Computed values

r2SCAN+rVV10 gives the (11-20) facet of rhombohedral VGaO2 (vanadium gallium oxide) [No. 166] (film 6.9 angstroms in thickness) a work function of 3.9 eV.
r2SCAN+rVV10 gives monoclinic HfTi2Ni2Si3 (hafnium titanium nickel silicide) [No. 6] a D(E) averaged from about 0.4 eV below to about 0.4 eV above EF of 0.782 states/eV per atom.
PET-MAD-S 1.6 (machine-learned potential) gives the tetragonal At2Cs2ORb2(100) surface [No. 139] (film 14.2 angstroms in thickness) a surface formation energy of 0.2 J/m^2.
MACE-MPA-0 (machine-learned potential) predicts that tetragonal AsClNbO5Rb [No. 129] has a mean atomic volume of 20 A^3/atom.
r2SCAN meta-GGA predicts that the tetragonal ordered Ge0.5Si0.5O2(001) surface [No. 113] (film 11.2 angstroms in thickness) has an E_vac − E_VBM of 6.7 eV.
r2SCAN+SOC gives tetragonal Ta-In compound Ta4In [No. 87] a mean atomic volume of 19 A^3/atom.
HSE06 hybrid DFT gives the neutral v_P defect (site 3 of 3) in rhombohedral Al2B2P3Sb [No. 160] (supercell size: 32 atoms) a computed largest energy gap near the Fermi level of 0.636 eV, a computed HOMO-LUMO gap of 0.636 eV, a total spin moment ms of the cell of 1 Bohr magnetons and a max. atomic spin moment ms of 0.320 Bohr magnetons.
r2SCAN meta-GGA gives a (110)-oriented film of Cr-Al compound Cr4Al (t_film ≈ 9 Å, surface ∥ parent {310}_cubic, outermost Cr → Mo) a D(E) averaged from about 0.2 eV below to about 0.2 eV above EF of 0.731 states/eV per atom.
r2SCAN+D4 predicts that the Te_S defect (next to 3 Cd and 1 Zn) in rhombohedral Cd3S2Se3Zn2 [No. 160] (doped with 25% tellurium) has a computed HOMO-LUMO gap of 0.069 eV.
PET-OMat-S (machine-learned potential) gives orthorhombic BCCr4 [No. 43] a highest Gamma-point phonon wavenumber of the calculated cell of 646.3 cm⁻¹ and a Cr2B–Cr2C mixing energy (Fddd endmembers as reference) of -9.507 meV/atom.
optPBE-vdW predicts that rhombohedral Sr2RuAgO6 (strontium ruthenium silver oxide) [No. 146] has a max. atomic spin moment ms of 0.824 Bohr magnetons.
PET-MAD-S 1.6 (machine-learned potential) predicts that the neutral v_Au defect in tetragonal Ru-Au-Zn compound RuAuZn2 [No. 123] (32-atom supercell, elemental reference states) has an energy of formation of 1.2 eV.
HSE06 hybrid DFT gives the (010) surface of CaLaAgTe3 [P21/m] (10.8 Å film) an E_vac − E_VBM of 5.1 eV.
r2SCAN+D3(BJ)-ATM gives the neutral v_As defect (site 2 of 6) in trigonal ordered GaP0.25As0.75 [No. 156] (supercell size: 48 atoms) (remark: doubtful) a total spin moment ms of the cell of 1 Bohr magnetons and a max. atomic spin moment ms of 0.110 Bohr magnetons.
PBEsol+D3 predicts that orthorhombic BrClLi4O [No. 63] has a Li4OBr2–Li4OCl2 mixing energy (I4/mmm endmembers as reference) of 5.865 meV/atom.
HISS gives the orthorhombic Mg2SSe4Zn3(010) surface [No. 44] (film 8.1 angstroms in thickness) an E_vac − E_VBM of 6.9 eV.